NiSi (nickel monosilicide) [Pnma, no. 62], C-C pair (C off-centre on a vacant Ni site), MnP prototype, supercell of 96 sites, d = 2.78 Å, d_site = 2.65 Å, no host neighbours in common, one C next to 3 Si and 1 Ni, the other next to 4 Si by r²SCAN -> smallest of the 2 distinct C off-site displacements 0.97 Å, largest of the 2 distinct C off-site displacements 1.03 Å